First-principles data

CuInP2Se6, sheet by DFT-HSE06 → electron affinity (EA) 4.1 eV
Pb2TiTaO6 (space group No. 123), -0.5% uniaxial strain along [100] by DFT (LDA) (remark: doubtful) → largest atomic spin magnetic moment 0.001 μ_B
LaAgOTe (space group No. 156) by SevenNet-l3i5+D3(BJ) (machine-learned potential) → lowest optical phonon frequency at Γ (imaginary shown as negative) 49.18 1/cm
Bi2FeAlO6 (space group No. 146), +1.5% biaxial strain in the (0001) plane, other dimensions held by DFT (LDA) (remark: doubtful) → hole effective mass mh* harmonically averaged over directions 7.318 m0
β-Mg3As2 by DFT-r2SCAN → heat of formation -0.8 eV per atom [measured: Mg3As2 (phase not stated): formation enthalpy -88.8 kcal/mol (298 K)]
Ba3Ti2SnO9 (space group P4/mmm), at 8 GPa by DFT-PBE → average electron effective mass 0.65 m0
Pt8GeSi7 (space group No. 8) by MACE-MPA-0 (machine-learned potential) → shear modulus (VRH average) 63.15 GPa, aggregate Young's modulus Y (VRH) 170.3 GPa
Ba2SnTiO6 (space group P4mm), started as Pm by SevenNet-0 (machine-learned potential) → heat of formation -2.7 eV per atom